{"compound": "N at the Σ7 (321)[-111] symmetric tilt grain boundary in bcc Mo", "system": "one solute atom per 0.93 nm²", "method": "r²SCAN", "remark": "not checked against measurements", "energy change on moving the solute from an interstitial site in bulk Mo to its most stable site on either fracture surface [eV]": -2.34}